First-principles data

## OH-terminated amorphous HfO₂ (6.7 OH nm⁻²), Br atom (bonded to Si, and to Hf of the surface) of intact adsorbed SiBr4, surface coverage 0.84 nm⁻²
r2SCAN+rVV10 results
remark: one small patch, and a learned potential made the glass; at best metastable, as a reacted form is lower
bond length Br-Si: 2.50 Å
bond length Br-Hf (to the surface): 2.87 Å
height above the adsorbate-free surface's top heavy atom: -0.5 Å